Computed values

| compound | space group | system | theory | result |
|---|---|---|---|---|
| orthorhombic CoNi₂Cu₃Al₆ | Cmmm | Au at the Ni position, 1 in 4 | DFT (r2SCAN) | density of states within about 0.4 eV of the Fermi level 0.239 states/eV per atom; spin polarisation near the Fermi level -12.19 % |
| La2NiAu2 | C2/m | (010) surface, 6.0 Å film | AM05 | work function 2.6 eV |